Calculated properties

At the ωB97M-V/SMD//B3LYP-D4 with no outer waters level, [TaO(C9H6NO)(OH)3]− in water (distorted octahedral, singlet, ligand bound by 1 phenolic O and 1 ring N; ligand, in any protonation state: 8-hydroxyquinolinate) shows an ε_HOMO of -7.959 eV, a LUMO energy (may be a diffuse state) of 0.159 eV, a continuum solvation energy of -326.6 kJ mol⁻¹ and a dipole moment about the center of mass of 18.75 D.
At the HSE06-D3(BJ)//r2SCAN+rVV10 level, the reaction Co(N2H4)* + N2H4(g) → Co(N2H4)2* at a top Co atom (originally bonded to 5 Cl) on (10-14)-oriented CoCl2 surface (1.49 nm² supercell) (remark: not checked against measurements) shows an energy change on ligand uptake of -1.52 eV.
At the DD-r2SCAN level, the sulfur–zinc complex (S(Si)–Zn(Si)) in diamond cubic Si (Fd-3m) (overall spin moment 1 μB when the defect charge is +1, 0 μB when it is 0) (remark: from an extrapolated curve; such values missed their lab check) shows a lattice relaxation energy in charge state +1, starting from the relaxed structure of charge state 0 of 0.09 eV and an electron–phonon coupling strength (Huang–Rhys factor) in charge state +1, from the geometry of charge state 0 of 4.1.
According to HSE06 on r2SCAN geometries, an In atom (bonded to 4 O and 1 H; to 5 O without the defect; 1.98 Å from the defect) at an O vacancy holding one H (charge -1; as H on metal; the missing O was bonded to 1 In, 1 Ga and 1 Zn; nearest metals Ga at 1.7 Å, Zn at 1.7 Å, In at 2.4 Å, Ga at 2.6 Å and In at 2.9 Å) in amorphous InGaZnO4 (remark: such values missed their lab check, which had only other elements; a learned potential made the glass; it may ionize in a larger cell; metals trap two of the electrons, and in HSE06 such forms are almost never as stable as charge +1) has a C_Q (e²qQ/h) of ¹¹⁵In of -279 MHz.
According to HSE06, a substitutional sodium impurity at the zinc site in orthorhombic ordered Mg0.5Zn0.5O (Pmc2_1) (atomically ordered alloy) (remark: not checked against measurements) has a zero-phonon line for electron capture in charge state 0 of 3.25 eV, a reorganization energy for electron capture by the q = 0 defect of 0.94 eV, an average phonon energy ⟨ħω⟩ for electron trapping at a defect of charge 0 of 55 meV, a lower-bound estimate of the Huang–Rhys parameter S for electron trapping in charge state 0 of 17.1, a classical NMP barrier (e⁻ capture, initial charge state 0) of 1.43 eV and a PL peak position for radiative electron capture by the 0 charge state of 2.32 eV.
According to r2SCAN, an O atom (bonded to 2 Ga and 1 Zn; 3.75 Å from the defect) at an O vacancy holding two H (charge 0; as two H on metals; the missing O was bonded to 1 In, 1 Ga and 2 Zn; nearest metals Zn at 1.9 Å, Zn at 2.0 Å, In at 2.2 Å, Ga at 2.3 Å and Ga at 3.6 Å) in amorphous In-Ga-Zn-O (In:Ga:Zn = 1:4:1) (remark: not checked against measurements; a learned potential made the glass; includes a lasting rearrangement of the glass; with the core hole its sign may differ) has an initial-state ΔBE(O 1s) vs. the O mean in the defect-free film of -0.08 eV and a ΔEB(O 1s, initial state) with respect to the same site in the defect-free cell of -0.10 eV.
According to ωB97M-V//ωB97X-D3(BJ), the gas-phase dissociation BCl2(SMe)⁺ → BCl2 + SMe⁺ (rearranged) (remark: not checked against measurements) has an E_diss at 0 K of 2.79 eV.
According to LAK with a full core hole on r2SCAN geometries, an O atom (neighbours Ga at 1.91 Å (which has 5 O), Zn at 2.05 Å (5 O), In at 2.31 Å (6 O), In at 2.57 Å (6 O)) in amorphous In-Ga-Zn-O (In:Ga:Zn = 10:1:1) (quench 7, defect-free, rearranged to lower energy, 1 eV broadening, energies calibrated to expt. ZnO peak) (remark: such values missed their lab check; a learned potential made the glass) has an oxygen K-edge photoabsorption onset (defined by σ reaching 0.25 Mb) of 531.64 eV, an O K-edge XAS centroid (528–548 eV) of 538.28 eV, an O K-edge XAS peak position (1st of 4 peaks) of 533.4 eV, an energy of the 2nd of 4 maxima in the oxygen K-edge X-ray absorption spectrum of 537.8 eV, a photon energy at the 3rd of 4 O K-edge absorption maxima of 541.2 eV and an E_peak (O K-edge XAS, peak 4 of 4) of 546.4 eV.
At the harmonic transition-state theory on RPBE//rev-vdW-DF2 level, the reaction RhH(CO)4* → RhH(CO)3* + CO* on Rh(111) precovered with 7.9 CO per nm² (1.01 nm² cell) (remark: a bond is so stretched that an adsorbate may be little more than its pieces; a ligand is bound by another atom than usual; a pose with a barely broken bond is lower; an adsorbed state may be short-lived; the saddle has no imaginary mode on a rigid slab; may be too fast, as any rise to the separated fragments isn't counted) shows a lg(k_fwd/s⁻¹) at 200 °C of 13.0, a lg(k_fwd/s⁻¹) at 300 °C of 13.1 and a lg(k_fwd/s⁻¹) at 400 °C of 13.1.
At the r2SCAN+rVV10 level, the reaction O-H* + Ge2H6 → O-GeH3* + GeH4 (first ligand exchange; GeH3 = germyl) on hydroxylated α-Al2O3(0001), with 15.3 bridging OH per nm² (1.37 nm² cell) shows a ZPE(TS) − ZPE(adsorbed reactants) of -0.17 eV, a zero-point vibrational energy (ZPVE) correction to the transition state energy with respect to the isolated reactants of -0.15 eV, a ZPE contribution to the adsorption energy of the intact reactant of 0.02 eV and a ZPE correction to the reaction energy from separated reactants to separated products of -0.07 eV.
At the PBEsol on r2SCAN geometries level, a substitutional germanium impurity at the ruthenium site in cubic RuTi (Pm-3m) (chemical potentials bounded by the elemental phases or spontaneous vacancy formation, competing compounds not considered) (remark: not checked against measurements) shows a solution energy of Ge under Ru-rich conditions, relative to bulk Ge of 0.96 eV and a solution energy of Ge under Ti-rich conditions, relative to bulk Ge of -0.55 eV.
At the PBEsol level, cubic KTaO3 (Pm-3m) (cubic perovskite, uniaxial tension along [110], lateral stresses relaxed) (remark: the same calculation in r2SCAN missed its lab check; in r2SCAN an instability sets in before the peak) shows a tensile σ_ideal (first true-stress peak) of 59.0 GPa.
At the HSE06 ΔSCF level, an O atom (bonded to 3 Al at 1.75 to 1.84 Å; 3.0 Å from the defect's centre; 2.8 Å into the amorphous Al2O3 from the interface) at an O vacancy with 2 N in place of 2 O beside it (charge +6; 0.1 Å into the amorphous Al2O3 from the interface) in a stack of bilayer of a-Al2O3 on top of a-InGaZnO4 (remark: atoms' shifts narrowly missed their lab check; one small model of the interface; includes a wider rearrangement of the stack; an unsure alignment; atoms move off their sites) shows an O 1s core-level shift relative to the same atom in the defect-free structure of 2.36 eV.
At the harmonic transition-state theory on r2SCAN+rVV10//rev-vdW-DF2 level, the reaction Ru(EtCp)(dmpd)* + O* → Ru(EtCp)* + CH3C(CH2)CHC(CH3)CH2O* on Ru(10-11) (dmpd: 2,4-dimethylpentadienyl) (remark: the same calculation in rev-vdW-DF2 missed its lab check on barriers; only an estimate, as no saddle converged) shows a log10 of the forward reaction rate per site in s⁻¹ at unit coverages and 200 °C of 6.2, a log10 of the forward reaction rate per site in s⁻¹ at unit coverages and 300 °C of 7.4, a log10 of the forward reaction rate per site in s⁻¹ at unit coverages and 400 °C of 8.2 and a log10 of the site-normalized backward rate constant in s⁻¹ at unit coverages, 300 °C of -13.1.
At the TASK on r2SCAN+rVV10 geometries level, a shorted capacitor of wurtzite Al0.67Sc0.33N (0001) on Pt(111) and under Ti(0001) (8 cation planes thick, ordered alloy with zigzag chains of the rarer cation, fcc Pt and hcp Ti strained to fit the film, single domain) (remark: not checked against measurements; an electrode reconstructed; an interface reacted; such voltages were far off in lab checks, mostly with the wrong sign) shows a built-in potential at zero displacement field (top minus bottom electron barrier) of -1.04 V.
According to optB88-vdW//rev-vdW-DF2, the bond scission step Al(CH3)2Cl* → Al(CH3)2* + Cl* on the Al/Rh-terminated (110) facet of RhAl at an initial coverage of 11.9 F* per nm² (supercell area of 1.01 nm²) (remark: the same calculation in rev-vdW-DF2 missed its lab check on clean surfaces' barriers; the layer has a lower arrangement that the search missed; the surface itself rearranges; may include a further rebuilding of the surface; it binds differently on the clean surface) has a transition-state energy relative to that on the clean surface, both referenced to the gas phase of -0.22 eV.
According to r2SCAN, a Ga atom (bonded to 4 O; to 5 O without the defect; 3.93 Å from the defect) at an O vacancy holding two H (charge +2; as one H on metal and a hydroxyl; the missing O was bonded to 2 In and 2 Ga; nearest metals Ga at 1.8 Å, Ga at 1.9 Å, In at 2.7 Å, In at 3.2 Å and Ga at 3.5 Å) in amorphous indium gallium oxide with an atomic In:Ga ratio of 2:1 (remark: not checked against measurements; a learned potential made the glass; includes a lasting rearrangement of the glass; without the cell's charged background, about 0.2 eV higher per unit of positive charge; with the core hole its sign may differ) has an initial-state ΔBE(Ga 1s) vs. the Ga mean in the defect-free film of -0.25 eV and a ΔEB(Ga 1s, initial state) with respect to the same site in the defect-free cell of -0.07 eV.
According to HSE06 ΔSCF on r2SCAN+rVV10 geometries, a Si atom (in Cl3Si; bonded to 3 Cl, and to Ge of the surface) of reacted SiCl4 (split into Cl3Si (on Ge) and Cl (on Si)) on clean Si0.5Ge0.5(100)-p(2×2) with buckled dimers (θ = 0.82 nm⁻²) (remark: its lab check passed, but had no case like this; one random arrangement of the alloy; other products may be lower) has an EB(Si 2p3/2) (adsorbate-free surface E_vac = 0, calibrated to one experimental line) of 107.35 eV and a Si 2p3/2 BE shift from the substrate signal of 3.12 eV.
According to ωB97M-V/SMD//B3LYP-D4, the oxidation of the Ga–As bond in the GaAs cluster model GaCl2(H2O)-AsH2 by Br2 in aqueous solution (3 additional explicit water molecules, 1 M etchant, stepwise oxidation) (remark: this method missed its lab check; in ωB97M-V/SMD it lies below a neighboring minimum, so is no barrier from that side; includes the metal's uptake of water; the metal may hold too few waters) has a G_rel(TS2) at 25 °C (Ga–As bond rupture, isolated reactants = 0) of -163.2 kJ mol⁻¹.
According to PBEsol on r2SCAN geometries, the recoil ejection of MgF from the surface of MgO(100) slab, bare before O was replaced by 2 F at 5.7 per nm² (kick away from the surface along its normal, on MgF as a whole incl. bridging ligands, 1 Mg-O, 3 Mg-F and 2 F-Mg anchoring bonds, Mg 0.16 Å below the topmost atom, 1.41 nm² cell, 0 K) (remark: not checked against measurements) has an unrelaxed removal energy of neutral MgF (all atoms fixed) of 9.50 eV.
At the RPBE//r2SCAN+rVV10 level, the reaction Pb* + 2 F* + SiH4(g) → Pb vacancy + PbHF(g) + SiH3F(g) at a top Pb atom (originally bonded to 7 F) on PbF2(111) in the β phase (1.35 nm² supercell) (remark: r2SCAN+rVV10 missed its lab check on which materials etch; may include a rearrangement of the surface; the vacancy's form may be peculiar to r2SCAN+rVV10) shows an overall reaction energy per removed atom of 3.15 eV.
According to r2SCAN on r2SCAN+rVV10 geometries, reacted AlEt3 (split into C4H10Al (on Al and N) and C2H5 (on Al)) on bare AlN(10-10) (coverage 1.08 per nm²) (remark: other products may be lower) has a change in the vacuum energy level from the adsorbate-free to the adsorbate-covered surface of -0.62 eV.
At the r2SCAN+rVV10 level, the reaction Y-O-H* + GaMe3 → Y-O-GaMe2* + CH4 (next cycle's ligand exchange; following O-H* + YCp3 → O-Y(C5H5)2* + CpH and then O-Y(C5H5)2* + H2O → O-Y(C5H5)(OH)* + CpH and then O-Y(C5H5)(OH)* + H2O → O-Y(OH)2* + CpH; the grafted Y is bonded to three O and one OH of the surface) on OH-terminated α-cristobalite SiO2(101) with 4.9 OH nm⁻² as single silanols (cell area 1.63 nm²) (remark: a surface group had already gained or lost an atom, unlike in the equation; the starting fragment isn't quite the equation's) shows a length of the newly formed Ga–O bond in the product of 1.81 Å.
According to r2SCAN, Si3Ge (space group P-4m2) in which Be replaces 6.25% of the Ge atoms (7.5×10²⁰ cm⁻³) (ordered alloy, neutral dopants in a periodic supercell, undoped r2SCAN lattice parameters) (remark: the same calculation in HSE06 missed its lab check) has a relative change in the optical effective mass due to spin-orbit coupling for the undoped host at the same hole density in the rigid-band approximation of 2 %.
According to transition-state theory with Eckart tunneling on ωB97M-V//ωB97X-D3(BJ), the gas-phase protolysis MoOCl3I + HI → MoOCl2I2 + HCl (remark: this method missed its lab check on rates) has a log10 of the reaction efficiency k/k_coll at 100 °C in the high-pressure limit of -12.3, a log10 of the reaction efficiency k/k_coll at 200 °C in the high-pressure limit of -10.7, a log10 of the reaction efficiency k/k_coll at 300 °C in the high-pressure limit of -9.6 and a log10 of the reaction efficiency k/k_coll at 400 °C in the high-pressure limit of -8.8.
At the optB88-vdW on rev-vdW-DF2 geometries level, an ordered monolayer of the amine C8H19N (R-NH2 → RNH2*, R = octyl) on unpassivated (10-10) face of wurtzite ZnO (grafting density 2.98 molecules/nm², 1 per simulation cell) (remark: this kind of calculation missed its lab check; such changes were mostly too negative) shows a WF shift vs. uncoated substrate (flat-band vacuum-level step) of -2.07 eV.
According to r2SCAN+rVV10, the etch step (*N)2(*NH)Si(CH3) + H2O(g) → (*N)2(*NH)Si(OH) + CH4(g) (H2O replacing CH3) on NH2/NH-terminated β-Si3N4(0001) (6.0 NH2/nm², 6.0 NH/nm²) (cell area 1.50 nm²) (remark: the saddle may be that of another motion) has a calculated E_gap (thin slab, incl. surface states, TS) of 1.98 eV.
According to r2SCAN+rVV10, the band of the rock of CH3 bonded to N (the highest in wavenumber of 3 such; one mode per cell) at the reacting site after the step SiMe3(NMe2) → SiMe3* + NMe2* on W(110) bearing 0.5 ML O at threefold hollow sites in a (2×1) arrangement (1.1 nm² surface cell) (remark: such values missed their lab check in r2SCAN+rVV10; the product may have lower forms) has a harmonic frequency of 1205 cm-1 and a harmonic vibrational frequency upon H-to-D isotopic substitution of 1060 cm-1.
At the r2SCAN on HSE06 geometries level, Al on Si's site next to Si on Hf's site in HfSiO4 (I41/amd) (charge 0, spin 1/2, about C1 symmetry, nucleus: O with 1 Si at 1.78 Å and 1 Al at 1.87 Å, with the most spin) (remark: a lower, rearranged state exists; in a test radical the isotropic part was over 25% off the all-electron value) shows an isotropic ¹⁷O HFCC of -106 MHz and an anisotropic part b of the ¹⁷O hyperfine interaction (A∥ = a_iso + 2b) of -80.6 MHz.
According to HSE06, gold in an interstitial position in cubic BN (at the energy minimum of the migration path) (remark: not checked against measurements) has a charge-state +1 relaxation volume, Fermi level pinned to the valence band edge of 23.9 Å^3 and a relaxation volume (charge state +1, electron reservoir at the CBM) of 24.4 Å^3.
At the rev-vdW-DF2 level, the band of the Ge-H stretch of GeH bonded to three Ge (one mode per cell) at the reacting site after the step S-H* + MoO2Cl2 → S-MoO2Cl* + HCl on 2×1-reconstructed (100) face of germanium with each row consisting of identically oriented SH–Ge–Ge–H dimers (1.3 nm² surface cell) (remark: the product may have lower forms) shows a harmonic frequency of 1985 cm-1.
According to harmonic transition-state theory on r2SCAN+rVV10//rev-vdW-DF2, the reaction Sc(cyclo[CCHCHCHCH])(Me-amd)(Cp)* → Sc(Me-amd)(Cp)* + cyclo[CCHCHCHCH]* on Sc/Si-terminated ScSi(010) (axes c < a < b) (Me-amd: N,N'-dimethylacetamidinate) (remark: the same calculation in rev-vdW-DF2 missed its lab check on barriers; an adsorbate's ring lies on the surface, and has nearly left its metal; the saddle is mainly another motion than the bond's breaking) has a lg(k_fwd/s⁻¹) at 200 °C of 10.1, a lg(k_fwd/s⁻¹) at 300 °C of 10.6 and a lg(k_fwd/s⁻¹) at 400 °C of 11.0.